{"formula": "Ti₅Sb₃P", "sg": "P6₃/mcm, No. 193", "case": "121Sb Mössbauer spectrum", "xc": "r2SCAN", "Sb isomer shift relative to InSb [mm/s]": 1.76, "Sb quadrupole coupling constant [mm/s]": -5.91, "Vzz(Sb) [×10²¹ V/m²]": 13.5, "EFG asymmetry parameter η at the Sb site": 0.75}
{"formula": "Au₂Sb", "sg": "Cmcm, No. 63", "case": "121Sb Mössbauer spectrum", "xc": "r2SCAN", "Sb isomer shift relative to InSb [mm/s]": -2.00, "Sb quadrupole coupling constant [mm/s]": 2.86, "Vzz(Sb) [×10²¹ V/m²]": -6.52, "EFG asymmetry parameter η at the Sb site": 0.39}
{"formula": "Sc6SbAs2S3", "sg": "C2/m", "case": "121Sb Mössbauer spectrum", "xc": "r2SCAN", "Sb isomer shift relative to InSb [mm/s]": 1.43, "Sb quadrupole coupling constant [mm/s]": -1.14, "Vzz(Sb) [×10²¹ V/m²]": 2.60, "EFG asymmetry parameter η at the Sb site": 0.08}
{"formula": "HfZrSbP", "sg": "P6₃mc, No. 186", "case": "121Sb Mössbauer spectrum", "xc": "r2SCAN", "Sb isomer shift relative to InSb [mm/s]": 1.44, "Sb quadrupole coupling constant [mm/s]": 1.82, "Vzz(Sb) [×10²¹ V/m²]": -4.14, "EFG asymmetry parameter η at the Sb site": 0.00}